SnPb3C2Ge2(11-20) surface (No. 156), 10.3 Å thick
functional: r2SCAN meta-GGA
density of states N(E) averaged over approximately E_F ± 0.2 eV: 0.275 states/eV per atom

indium monobismuthide, (100)-oriented slab, ~12 Å thick
functional: WC
remark: doubtful
density of states N(E) averaged over approximately E_F ± 0.2 eV: 0.538 states/eV per atom

HfSTe (P3m1), sheet, 4 layers
functional: r2SCAN meta-GGA
density of states N(E) averaged over approximately E_F ± 0.2 eV: 0.148 states/eV per atom

TaGe2, (0001) film, about 11 Å thick, with Al for the outermost Ge
functional: DFT (PBE)
density of states N(E) averaged over approximately E_F ± 0.2 eV: 0.556 states/eV per atom

face-centered cubic aluminium(311) surface, 3.6 Å thick
functional: r2SCAN+D3(BJ)
density of states N(E) averaged over approximately E_F ± 0.2 eV: 0.601 states/eV per atom

Ni3In2Sb2, (001)-oriented slab, ca. 10 Å thick, in the ordered crystal's own setting, outermost Ni sites occupied by Au
functional: PW91
remark: doubtful: the average over energy may be far from the value at the Fermi level itself, and can even change the other way
density of states N(E) averaged over approximately E_F ± 0.2 eV: 0.539 states/eV per atom

Li2Pt (P6/mmm), (11-20) surface, 10.4 Å film
functional: DFT (PBEsol)
density of states N(E) averaged over approximately E_F ± 0.2 eV: 0.264 states/eV per atom

VMoC (I-4m2), (100) surface, 8.3 Å film
functional: DFT (PBEsol)
density of states N(E) averaged over approximately E_F ± 0.2 eV: 0.914 states/eV per atom